PBEsol predicts that the band of the umbrella of CH3 bonded to Si (3 modes per cell) at the reacting site before the step O-SiMe3* + HfCl4 → O-HfCl3* + SiMe3Cl (earlier: SiMe3(NMe2) binds at O-H and loses NMe2 as HNMe2) on (101) surface of α-cristobalite SiO₂ with 4.9 Q³ silanols/nm² (simulation cell of 1.6 nm²) (remark: not checked against measurements; rough, from few k-points) has an integrated IR absorption intensity per cell, summed over both in-plane polarisations of 99 km/mol.